Simulation summary

According to PET-OMat-S (machine-learned potential), neutral antisite Mn on the Ni sublattice (Mn<sub>Ni</sub>) in MnFe<sub>4</sub>Co<sub>2</sub>Ni (I4/mmm) (32-atom cell, from the pure elements) has a defect formation enthalpy ΔH<sub>f</sub> of -0.06 eV.

At the DFT-PBEsol level, K<sub>3</sub>NbSe<sub>2</sub>Te<sub>2</sub> (Fmm2) shows a formation energy per atom of -0.90 eV atom⁻¹.

At the HSEsol level, a (110) film of BaCa2Mg (about 12 Å thick (on the ordered crystal's own axes)) shows an electronic density of states near the Fermi level (within about 0.2 eV) of 1.032 states/eV per atom.

Experimentally, BeO (P63mc) has a band gap of 10.6 eV. At the HSE12 level, BeO (Pm-3n) shows a theoretical largest E<sub>g</sub> near the Fermi energy of 7.605 eV and a theoretical energy gap between occupied and unoccupied states of 7.605 eV.

According to DFT (LDA), Sr<sub>3</sub>SSe<sub>2</sub> (P-3m1) has a hole conductivity effective mass (directional harmonic mean) of 0.422 m₀.

According to DD-PBE0, the neutral S vacancy (V<sub>S</sub>) (site 1 of 3) in Zn<sub>6</sub>S<sub>3</sub>Se<sub>2</sub>Te (Cm) (36-atom cell) has a theoretical largest E<sub>g</sub> near the Fermi energy of 2.177 eV and a theoretical energy gap between occupied and unoccupied states of 2.177 eV.

According to DFT (r2SCAN), Ti<sub>2</sub>V<sub>5</sub>W<sub>5</sub> (P3m1) has an electronic density of states near the Fermi level (within about 0.4 eV) of 1.147 states/eV per atom.

According to DFT-PBEsol, Ag<sub>2</sub>SiTe<sub>3</sub> (Cmc2<sub>1</sub>) has a compression modulus of 49 GPa.

At the DFT-PBEsol level, Ni substituting for Pt (site 4 of 4) in V2Pt9Au (P4/mmm) (1 in 18) shows an electronic density of states near the Fermi level (within about 0.4 eV) of 1.008 states/eV per atom, a spin polarization P close to the Fermi level of 18.79 % and a maximum site-projected spin moment of 0.578 μ_B.

According to HISS, a (010)-oriented surface of FeBi<sub>2</sub>F<sub>8</sub> (C2/m) (7.3 Å film) has an ionisation energy of 6.93 eV.

According to DFT-PBEsol, substitutional Ag on the Cu site (Ag<sub>Cu</sub>) in TiCuAl<sub>4</sub> (I4/mmm) (1 in 4) has a substitution energy E<sub>sub</sub> of 0.32 eV.

According to PBEsol+SOC, a (11-20)-oriented surface of CsPrS<sub>2</sub> (R-3m) (8.4 Å film) (remark: doubtful: differences from other cells or methods may come from unequal k-meshes, smearings or other settings) has a largest magnitude of the atomic orbital moment μ<sub>L</sub> of 1.638 μ_B.

At the rev-vdW-DF2 level, a neutral Pd vacancy (site 3 of 3) in RhPd3Ge4 (Pm) (32-atom cell, from the pure elements) (remark: doubtful: it includes the strain energy of another functional's geometry) shows a defect formation enthalpy ΔH<sub>f</sub> of 1.37 eV.

At the rVV10 level, a (100)-oriented surface of PtTe<sub>5</sub> (P2/m) (10.2 Å film) shows a workfunction of 4.84 eV.

At the HISS level, Ni<sub>3</sub>Au<sub>2</sub>In<sub>2</sub> (R-3m) shows an electronic density of states near the Fermi level (within about 0.4 eV) of 0.354 states/eV per atom.

According to WC, rutile-type IrO<sub>2</sub> has an electronic density of states near the Fermi level (within about 0.4 eV) of 0.471 states/eV per atom.